Relaxed structures from a DFT study of Sn on Ga's site at the As core of the 30° Shockley partial in GaAs (F-43m)

They can include metastable forms and reference structures, such as a clean host or a free molecule. Learned potentials proposed many of the starting structures, and made any amorphous part.

The defect in the dipole's cell (As288Ga287Sn, charge -1), relaxed in r2SCAN:
576
Lattice="21.4436 -19.6645 0.9696 20.3312 19.6645 -0.8532 0 0 16.0337" pbc="T T T"
As 12.497 9.412 -0.364
Ga 28.731 10.255 -0.282
As 17.194 6.132 -0.188
As 24.156 6.13 -0.153
Ga 19.516 6.943 -0.153
Ga 26.462 6.951 -0.205
As 19.494 9.397 -0.164
As 26.434 9.404 -0.206
Ga 14.832 10.219 -0.236
Ga 21.812 10.215 -0.156
As 14.857 12.678 -0.206
Ga 17.258 3.678 -0.123
Ga 24.221 3.677 -0.1
As 21.82 12.67 -0.119
Ga 17.189 13.488 -0.131
Ga 24.134 13.494 -0.146
As 24.175 15.948 -0.07
Ga 15.124 0.418 0.049
As 17.251 15.942 -0.043
Ga 19.583 16.774 -0.014
Ga 26.861 -2.857 0.234
Ga 12.932 -2.929 0.273
As 31.643 -3.585 0.393
Ga 10.679 -6.126 0.481
Ga 31.623 -6.067 0.492
As 10.626 -3.667 0.485
As 8.387 -6.972 0.604
Ga 6.16 -2.894 0.724
Ga 33.999 -2.808 0.861
As 6.333 -0.43 0.858
Ga 4.044 0.418 0.95
As 41.203 -0.427 1.11
Ga 38.922 0.411 1.168
As 4.239 2.877 1.204
As 34.159 -0.366 1.282
Ga 6.588 3.693 1.269
As 6.639 6.151 1.365
Ga 34.489 3.746 1.507
As 34.529 6.187 1.536
Ga 8.98 6.935 1.545
Ga 11.329 10.256 1.613
As 11.386 2.927 1.659
As 32.189 2.996 1.674
As 13.686 6.135 1.719
Ga 29.91 7.006 1.671
As 29.892 9.445 1.695
Ga 13.761 3.677 1.796
Ga 27.68 3.684 1.848
As 27.624 6.14 1.79
Ga 16.018 6.947 1.802
As 16.002 9.404 1.782
As 22.964 9.392 1.844
Ga 18.329 10.216 1.837
Ga 25.274 10.209 1.809
As 25.266 12.658 1.847
As 18.434 2.856 1.903
As 25.384 2.858 1.907
Ga 20.746 3.672 1.915
As 20.681 6.124 1.859
Ga 22.994 6.94 1.852
As 18.345 12.672 1.875
Ga 20.668 13.492 1.894
As 23.224 -0.42 2.042
As 30.041 -0.408 1.951
Ga 18.573 0.406 2.041
Ga 25.522 0.406 2.005
As 20.72 15.947 1.979
Ga 23.042 16.782 1.959
As 16.274 -0.422 2.07
Sn 11.54 0.345 2.117
As 18.729 -16.79 2.212
Ga 21.043 -15.96 2.179
As 21.047 -3.687 2.185
Ga 16.398 -2.876 2.201
Ga 23.358 -2.871 2.187
As 21.108 -13.504 2.253
Ga 16.5 -12.671 2.312
Ga 23.429 -12.685 2.264
As 16.506 -10.222 2.333
As 23.452 -10.228 2.289
Ga 18.814 -9.408 2.29
Ga 25.777 -9.416 2.332
As 18.793 -6.956 2.27
As 25.769 -6.958 2.304
Ga 14.151 -6.156 2.34
Ga 21.104 -6.14 2.254
As 14.103 -3.703 2.285
As 28.052 -3.678 2.281
Ga 30.372 -2.821 2.318
Ga 11.87 -9.412 2.444
Ga 28.094 -6.135 2.375
Ga 32.167 0.656 2.375
As 30.45 -10.253 2.479
As 11.846 -6.964 2.458
As 32.794 -6.932 2.533
Ga 7.239 -6.189 2.638
Ga 9.523 -2.917 2.584
As 7.241 -3.753 2.713
Ga 35.136 -6.149 2.756
As 35.189 -3.692 2.844
Ga 37.546 -2.892 2.939
As 2.869 -0.416 2.948
Ga 7.427 0.409 2.91
Ga 0.574 0.415 3.017
As 37.781 -0.439 3.152
Ga 35.502 0.364 3.248
As 7.742 2.848 3.287
As 9.531 -0.616 3.377
As 35.616 2.852 3.46
Ga 10.109 3.605 3.628
As 10.151 6.087 3.593
Ga 33.378 6.999 3.553
As 12.493 9.406 3.646
Ga 31.084 3.851 3.688
As 31.05 6.266 3.679
Ga 12.486 6.93 3.699
Ga 28.736 10.222 3.726
As 14.937 2.842 3.843
As 28.842 2.864 3.84
As 17.192 6.127 3.822
Ga 26.465 6.949 3.801
As 19.491 9.394 3.844
As 26.432 9.397 3.802
Ga 14.826 10.22 3.775
As 14.848 12.683 3.805
As 21.918 2.853 3.929
Ga 17.256 3.674 3.889
Ga 24.22 3.671 3.906
As 24.16 6.125 3.853
Ga 19.514 6.94 3.856
Ga 21.809 10.212 3.853
As 21.814 12.666 3.89
Ga 17.181 13.489 3.882
Ga 24.128 13.488 3.867
As 24.163 15.944 3.947
As 19.763 -0.418 4.046
Ga 22.059 0.402 4.032
Ga 28.914 0.383 3.976
As 17.237 15.945 3.976
Ga 19.568 16.777 3.996
As 26.63 -0.421 4.052
Ga 15.16 0.398 4.089
As 22.188 -16.786 4.174
Ga 17.578 -15.967 4.233
Ga 24.52 -15.96 4.185
As 17.576 -3.692 4.204
As 24.534 -3.693 4.215
Ga 19.877 -2.87 4.175
Ga 26.85 -2.865 4.249
As 17.642 -13.508 4.298
As 24.587 -13.502 4.268
Ga 19.952 -12.687 4.265
Ga 26.919 -12.688 4.334
As 19.969 -10.23 4.29
Ga 15.348 -9.413 4.346
Ga 22.285 -9.413 4.289
As 15.327 -6.966 4.33
As 22.27 -6.958 4.267
Ga 17.63 -6.144 4.272
Ga 24.589 -6.147 4.292
Ga 12.952 -2.94 4.316
As 12.892 -0.473 4.254
As 13.044 -10.228 4.422
As 26.95 -10.224 4.352
As 29.297 -6.932 4.406
As 31.657 -3.583 4.397
Ga 29.284 -9.406 4.457
Ga 10.712 -6.219 4.517
Ga 31.628 -6.066 4.498
As 10.68 -3.791 4.545
As 8.396 -7.004 4.617
Ga 6.141 -2.884 4.75
Ga 34.037 -2.845 4.854
As 6.257 -0.417 4.909
Ga 32.25 0.652 4.858
Ga 3.987 0.421 4.994
As 41.167 -0.422 5.121
Ga 38.874 0.411 5.198
As 4.223 2.878 5.221
As 34.369 -0.432 5.276
Ga 6.576 3.685 5.29
As 6.635 6.145 5.381
Ga 34.509 3.752 5.48
As 34.535 6.191 5.535
As 32.226 2.976 5.637
Ga 8.977 6.935 5.562
Ga 11.325 10.256 5.623
As 11.374 2.766 5.687
As 13.674 6.103 5.728
Ga 29.904 7.004 5.713
As 29.893 9.437 5.72
Ga 13.71 3.635 5.806
Ga 27.671 3.684 5.827
As 27.618 6.138 5.8
Ga 16.005 6.931 5.81
As 15.995 9.391 5.788
Ga 18.323 10.205 5.845
Ga 25.273 10.202 5.818
As 30.24 -0.35 5.947
As 18.445 2.856 5.91
As 25.376 2.856 5.916
Ga 20.753 3.673 5.923
As 20.685 6.125 5.866
Ga 22.997 6.938 5.858
As 22.963 9.389 5.852
As 25.262 12.649 5.856
As 18.34 12.661 5.881
Ga 20.66 13.484 5.902
Ga 18.629 0.407 6.046
Ga 25.486 0.403 6.04
As 20.706 15.939 5.984
Ga 23.021 16.777 5.969
As 16.354 -0.429 6.076
As 23.199 -0.423 6.063
As 18.716 -16.789 6.223
Ga 21.034 -15.96 6.19
As 21.044 -3.689 6.195
Ga 16.428 -2.884 6.21
Ga 23.354 -2.874 6.198
Ga 11.589 0.346 6.217
As 21.103 -13.503 6.263
Ga 16.505 -12.67 6.316
Ga 23.425 -12.682 6.273
As 16.507 -10.222 6.341
As 23.451 -10.224 6.298
Ga 18.814 -9.408 6.298
Ga 25.778 -9.409 6.345
As 18.792 -6.956 6.279
As 25.776 -6.949 6.314
Ga 21.102 -6.141 6.264
As 14.145 -3.735 6.296
As 28.074 -3.658 6.286
Ga 30.4 -2.783 6.317
Ga 14.176 -6.184 6.352
Ga 28.103 -6.12 6.382
As 30.447 -10.254 6.49
Ga 11.891 -9.477 6.455
As 11.893 -7.052 6.466
As 32.788 -6.932 6.544
Ga 7.235 -6.206 6.64
Ga 9.547 -3.036 6.616
As 7.231 -3.768 6.723
Ga 35.129 -6.148 6.775
As 35.172 -3.689 6.878
Ga 37.523 -2.878 6.957
As 2.811 -0.422 6.963
Ga 0.542 0.42 7.019
Ga 7.329 0.409 6.976
As 9.51 -0.641 7.246
As 37.698 -0.417 7.195
Ga 35.406 0.446 7.331
As 7.751 2.836 7.301
As 35.595 2.905 7.481
Ga 10.144 3.582 7.618
As 10.152 6.07 7.596
Ga 33.381 6.969 7.569
Ga 31.084 3.726 7.676
As 31.072 6.175 7.68
Ga 12.483 6.926 7.702
As 12.492 9.402 7.652
Ga 28.728 10.229 7.735
As 14.947 2.844 7.84
As 28.812 2.884 7.839
As 17.196 6.129 7.828
Ga 26.461 6.94 7.813
As 26.431 9.39 7.811
Ga 14.826 10.212 7.781
As 14.851 12.673 7.81
Ga 28.997 0.44 7.912
As 21.921 2.853 7.94
Ga 17.26 3.677 7.89
Ga 24.223 3.674 7.916
As 24.155 6.125 7.864
Ga 19.516 6.941 7.863
As 19.49 9.394 7.853
Ga 21.807 10.209 7.861
As 21.808 12.663 7.899
Ga 17.182 13.484 7.886
Ga 24.121 13.482 7.874
As 26.697 -0.409 8.031
As 17.239 15.939 7.973
As 24.144 15.934 7.952
Ga 19.566 16.774 8.003
As 12.962 -0.47 8.114
As 19.764 -0.419 8.075
Ga 15.208 0.403 8.056
Ga 22.052 0.401 8.057
As 22.18 -16.784 8.184
Ga 17.575 -15.96 8.248
Ga 24.511 -15.953 8.199
As 17.584 -3.697 8.223
As 24.54 -3.685 8.223
Ga 19.882 -2.871 8.19
As 17.637 -13.502 8.31
As 24.582 -13.497 8.278
Ga 19.949 -12.683 8.276
Ga 26.918 -12.695 8.349
As 19.968 -10.226 8.301
Ga 22.284 -9.409 8.299
As 22.271 -6.954 8.277
Ga 17.634 -6.149 8.287
Ga 24.592 -6.14 8.301
Ga 12.988 -2.93 8.299
Ga 26.859 -2.857 8.251
As 13.047 -10.258 8.449
As 26.949 -10.229 8.363
Ga 15.348 -9.428 8.36
As 15.334 -6.979 8.351
As 29.293 -6.933 8.416
As 31.642 -3.584 8.41
Ga 29.281 -9.407 8.467
Ga 10.739 -6.313 8.491
Ga 31.622 -6.066 8.509
As 10.76 -3.907 8.503
As 8.396 -7.003 8.622
Ga 6.114 -2.895 8.754
Ga 33.999 -2.806 8.878
As 6.15 -0.428 8.932
Ga 3.907 0.432 9.003
As 41.173 -0.427 9.125
Ga 38.9 0.413 9.182
As 4.217 2.88 9.231
As 34.163 -0.364 9.298
Ga 6.589 3.662 9.308
As 6.637 6.129 9.393
Ga 34.489 3.746 9.53
As 34.528 6.186 9.566
Ga 8.98 6.924 9.566
Ga 11.325 10.253 9.629
As 11.427 2.794 9.683
As 32.188 2.996 9.694
As 13.689 6.125 9.73
Ga 29.91 6.996 9.69
As 29.896 9.432 9.714
As 9.576 -0.639 9.81
Ga 13.739 3.665 9.803
As 27.623 6.135 9.809
Ga 16.016 6.943 9.817
As 16 9.4 9.798
Ga 25.276 10.209 9.824
As 18.441 2.858 9.917
As 25.383 2.857 9.926
Ga 20.75 3.674 9.93
Ga 27.68 3.68 9.867
As 20.685 6.126 9.875
Ga 22.996 6.941 9.868
As 22.966 9.392 9.86
Ga 18.326 10.212 9.854
As 18.338 12.668 9.892
As 25.271 12.658 9.858
Ga 20.658 13.487 9.912
As 30.042 -0.407 9.97
Ga 25.522 0.404 10.027
As 20.7 15.941 9.996
Ga 23.015 16.776 9.979
As 16.327 -0.423 10.09
As 23.224 -0.419 10.068
Ga 11.773 0.369 10.059
Ga 18.606 0.409 10.064
As 18.719 -16.789 10.23
Ga 21.031 -15.956 10.199
As 21.048 -3.687 10.209
Ga 16.424 -2.876 10.22
Ga 23.358 -2.87 10.208
As 21.101 -13.501 10.271
Ga 16.5 -12.674 10.333
Ga 23.422 -12.681 10.284
As 23.448 -10.225 10.307
Ga 18.813 -9.408 10.311
As 18.794 -6.956 10.295
As 25.767 -6.956 10.323
Ga 21.104 -6.14 10.275
As 14.142 -3.722 10.303
As 28.051 -3.676 10.298
Ga 30.372 -2.82 10.336
As 16.506 -10.225 10.358
Ga 25.773 -9.414 10.353
Ga 14.171 -6.172 10.358
Ga 28.091 -6.132 10.392
Ga 32.169 0.656 10.394
As 30.447 -10.261 10.494
Ga 11.891 -9.471 10.474
As 11.889 -7.043 10.491
As 32.791 -6.935 10.549
Ga 9.579 -3.023 10.452
Ga 7.244 -6.185 10.645
As 7.257 -3.745 10.711
Ga 35.133 -6.151 10.773
As 35.186 -3.693 10.861
Ga 7.494 0.358 10.878
Ga 37.542 -2.892 10.959
As 2.777 -0.424 10.983
Ga 0.511 0.421 11.046
As 37.78 -0.439 11.176
Ga 35.501 0.363 11.271
As 7.805 2.8 11.299
As 35.614 2.851 11.483
Ga 10.175 3.581 11.614
As 10.163 6.071 11.597
Ga 33.378 7.001 11.59
Ga 31.084 3.852 11.709
As 31.051 6.266 11.701
Ga 12.49 6.933 11.705
As 12.495 9.408 11.66
Ga 28.739 10.23 11.737
As 14.943 2.855 11.847
As 17.197 6.131 11.836
Ga 26.466 6.952 11.818
As 26.435 9.401 11.817
Ga 14.827 10.222 11.79
As 14.848 12.684 11.822
As 21.917 2.855 11.947
As 28.842 2.864 11.859
Ga 17.258 3.678 11.899
Ga 24.219 3.673 11.924
As 24.16 6.127 11.871
Ga 19.517 6.943 11.871
As 19.494 9.396 11.86
Ga 21.811 10.213 11.869
As 21.817 12.667 11.904
Ga 17.181 13.489 11.9
Ga 24.129 13.491 11.877
As 24.168 15.943 11.948
Ga 28.915 0.383 11.996
As 17.235 15.944 11.995
Ga 19.566 16.776 12.019
As 12.863 -0.44 12.112
As 19.759 -0.416 12.083
As 26.631 -0.42 12.073
Ga 15.132 0.407 12.053
Ga 22.055 0.403 12.06
As 22.175 -16.783 12.193
Ga 24.509 -15.954 12.208
As 17.575 -3.687 12.236
As 24.534 -3.691 12.235
Ga 19.877 -2.868 12.201
Ga 17.574 -15.967 12.254
As 17.64 -13.508 12.321
As 24.581 -13.497 12.286
Ga 19.95 -12.686 12.286
As 19.968 -10.229 12.312
Ga 22.283 -9.412 12.309
As 22.269 -6.957 12.288
Ga 17.629 -6.14 12.299
Ga 24.588 -6.144 12.311
Ga 12.953 -2.897 12.282
Ga 26.85 -2.864 12.268
Ga 26.919 -12.696 12.355
As 26.951 -10.23 12.369
Ga 15.348 -9.411 12.372
As 15.327 -6.964 12.361
As 29.297 -6.933 12.421
As 31.657 -3.584 12.415
As 13.044 -10.225 12.476
Ga 29.283 -9.407 12.47
Ga 10.715 -6.201 12.478
Ga 31.627 -6.067 12.514
As 10.693 -3.769 12.479
As 8.402 -6.994 12.623
Ga 6.142 -2.871 12.75
Ga 34.037 -2.847 12.872
As 6.258 -0.411 12.883
Ga 32.252 0.651 12.878
Ga 3.988 0.415 12.959
As 41.156 -0.424 13.163
Ga 38.868 0.41 13.23
As 4.232 2.871 13.225
As 34.37 -0.434 13.298
Ga 6.601 3.645 13.291
As 6.645 6.119 13.388
Ga 34.509 3.752 13.504
As 34.536 6.191 13.565
Ga 8.981 6.932 13.558
Ga 11.327 10.255 13.636
As 9.432 -0.572 13.744
As 11.418 2.808 13.692
As 32.226 2.976 13.657
As 13.69 6.131 13.738
Ga 29.905 7.017 13.731
As 29.89 9.454 13.738
Ga 13.729 3.671 13.807
Ga 27.672 3.69 13.845
As 27.62 6.146 13.817
Ga 16.017 6.946 13.823
As 16.004 9.403 13.804
Ga 25.277 10.213 13.832
As 18.437 2.858 13.926
As 25.377 2.859 13.934
Ga 20.748 3.673 13.941
As 20.684 6.126 13.883
Ga 22.997 6.941 13.875
As 22.967 9.394 13.868
Ga 18.33 10.213 13.861
As 18.348 12.668 13.898
As 25.271 12.662 13.865
Ga 20.669 13.49 13.918
As 30.241 -0.351 13.965
Ga 11.593 0.365 14.045
As 20.723 15.944 13.999
Ga 23.044 16.78 13.979
As 16.28 -0.416 14.088
As 23.198 -0.422 14.087
Ga 18.579 0.408 14.066
Ga 25.485 0.406 14.061
As 18.714 -16.79 14.243
Ga 21.032 -15.96 14.211
As 21.043 -3.687 14.218
Ga 16.399 -2.87 14.23
Ga 23.352 -2.872 14.218
As 21.103 -13.503 14.282
Ga 16.505 -12.667 14.338
Ga 23.424 -12.682 14.293
As 23.452 -10.224 14.316
Ga 18.814 -9.406 14.32
As 18.791 -6.954 14.303
As 25.777 -6.949 14.329
Ga 21.101 -6.14 14.285
As 14.108 -3.704 14.298
As 28.076 -3.659 14.303
Ga 30.401 -2.784 14.334
As 16.507 -10.219 14.366
Ga 25.778 -9.408 14.359
Ga 14.153 -6.155 14.364
Ga 28.105 -6.121 14.398
As 30.448 -10.256 14.499
Ga 11.87 -9.408 14.487
As 11.848 -6.96 14.499
Ga 9.531 -2.86 14.476
As 32.789 -6.933 14.56
Ga 7.243 -6.177 14.645
As 7.259 -3.742 14.712
Ga 35.13 -6.148 14.793
As 35.174 -3.689 14.896
Ga 7.554 0.378 14.913
Ga 37.525 -2.88 14.978
As 2.865 -0.42 14.973
Ga 0.581 0.416 15.041
As 37.699 -0.42 15.225
As 7.771 2.829 15.32
Ga 35.407 0.442 15.354
As 35.598 2.9 15.5
Ga 10.124 3.626 15.573
As 10.158 6.101 15.603
Ga 33.373 6.993 15.586
Ga 31.084 3.732 15.693
As 31.07 6.184 15.696
Ga 12.493 6.938 15.712
Ga 28.999 0.443 15.928
As 14.935 2.859 15.853
As 28.813 2.887 15.856
As 12.84 -0.476 16.037
As 26.7 -0.409 16.047
As 21.917 2.855 15.957
As 19.737 -0.417 16.087
Ga 22.034 0.402 16.072
As 22.193 -16.785 16.196
Ga 24.525 -15.96 16.206
As 17.564 -3.689 16.238
As 24.543 -3.685 16.239
Ga 19.868 -2.869 16.207
Ga 17.578 -15.961 16.267
As 17.641 -13.504 16.328
As 24.589 -13.502 16.291
Ga 19.952 -12.685 16.294
Ga 26.924 -12.695 16.349
As 19.972 -10.228 16.318
Ga 22.287 -9.41 16.316
As 22.274 -6.955 16.294
Ga 17.621 -6.142 16.303
Ga 24.594 -6.14 16.317
As 26.952 -10.23 16.372
Ga 15.341 -9.411 16.377
As 15.316 -6.96 16.363
As 29.295 -6.935 16.431
As 13.034 -10.224 16.465
Ga 29.284 -9.409 16.478
